ordered W0.25Mo0.75 (Fm-3m, cubic); DFT-r2SCAN; magnetization M: 0.00 μB per atom
Ru8Nd7O24 (Pm, monoclinic); DFT-r2SCAN (remark: 4f moments left out); magnetization M: 0.28 μB per atom
α-As2Se3; r²SCAN+rVV10; magnetization M: 0.00 μB per atom
AlLiSiS4 (Pnma, orthorhombic); DFT-r2SCAN; magnetization M: 0.00 μB per atom
GeSi2 (R-3, rhombohedral); HSE06+D3; magnetization M: 0.00 μB per atom
ScHgO2 (R-3m, rhombohedral); DFT-PBEsol; magnetization M: 0.00 μB per atom
RbKAl2O4 (Pbca); DFT-r2SCAN; magnetization M: 0.00 μB per atom
SnH2F2 (Im-3m); r²SCAN+rVV10; magnetization M: 0.00 μB per atom
Ni28Nb4Ta5 (P2_1/m, monoclinic); DFT-r2SCAN (remark: the magnetic order is undecided); magnetization M: 0.01 μB per atom
CuMn2Re7 (P-6m2, hexagonal); DFT-r2SCAN; magnetization M: 0.00 μB per atom
Sn3Ti5O16 (P-4m2, tetragonal); r²SCAN+U; magnetization M: 0.00 μB per atom
Re3B (Cmcm, orthorhombic); DFT-r2SCAN; magnetization M: 0.00 μB per atom
α-GeTe (R3m); r²SCAN+D4; magnetization M: 0.00 μB per atom
SnGeO3 (R-3, rhombohedral); r²SCAN+rVV10; magnetization M: 0.00 μB per atom
InMg2AgTe4 (I-42m, tetragonal); r²SCAN+rVV10; magnetization M: 0.00 μB per atom
NiCo3O7 (P-1); DFT-r2SCAN; magnetization M: 0.09 μB per atom